compound	space group	case	theory	remark	result
tetragonal RuAl2	I4/mmm	at 10 GPa	DFT-PBE	-	mean atomic volume 13.3 Å3/atom
cubic CsPbF3	Pm-3m	-1.5% uniaxial strain along [001]	DFT-PBEsol	-	computed energy gap 2.44 eV
monoclinic Al2Sn2O7	C2/m	-	DFT-r2SCAN	doubtful	harmonic mean of the directional hole effective masses 1.825 m₀
monoclinic WMo2	C2/m	+5.4% shear strain between [010] and [001]	DFT-r2SCAN	-	computed energy gap 0.00 eV